First-principles data

According to r2SCAN, layered hexagonal AlN alloyed with Be and Si (25% and 25% of the cation sublattice, respectively), flat layers imposed (stress-free, one quasi-random Al24Be12Si12N48 cell) (remark: not checked against measurements) has an energy relative to the wurtzite phase of 373.2 meV per formula unit.